Cd4Hg2S5Se in P3m1, trigonal, (11-20) biaxial strain, ε∥ = +4.5%, ε⊥ = 0 | HSEsol (remark: doubtful: it includes the strain energy of another functional's geometry) | strain-induced change in total energy 46.73 meV atom⁻¹
Bi3Ga2In in P3m1, trigonal, (0001) biaxial strain, ε∥ = +1.6%, ε⊥ = 0 | SevenNet-l3i5 (machine-learned potential) | strain-induced change in total energy 4.817 meV atom⁻¹ | ⟨σ∥⟩ (tension positive) 1.320 GPa
Ge2O14Sr8V in C2, monoclinic | r2SCAN | maximum site-projected spin moment 0.940 μ_B
NiO3Sc in P4mm, tetragonal | MACE-MPA-0 (machine-learned potential) (remark: doubtful: it relaxed to a cell whose proportions differ from the given one's by over 8%; without LO-TO splitting) | maximum zone-center phonon frequency (no LO-TO splitting) 607 1/cm
spinel magnesium cobaltite, initially I41/amd | MACE-MPA-0 (machine-learned potential) | K0 150 GPa
Nb2O5 in Pmmn | RPBE | calculated lowest direct band-gap energy E_dir 2.980 eV; vs observed: Nb2O5 (orthorhombic, Pbam): band gap 3.5 eV
AlC2V in P3m1, trigonal, biaxially strained by +2% in the (0001) plane | PET-OMat-S (machine-learned potential) | cell volume per atom 11.5 A^3/atom
SSeZr, 2D sheet, biaxial in-plane strain ε = +2% | LDA (remark: doubtful) | electron affinity (EA) 5.14 eV